PET-MAD-S 1.6 (machine-learned potential) predicts that Mg$_{2}$Rh$_{6}$C (magnesium rhodium carbide) (Fm-3m, no. 225) has a longitudinal speed of sound in a polycrystal of 5.877 km/s, a transverse speed of sound in a polycrystal of 3.112 km/s and an elastic Debye temperature of 435.2 K.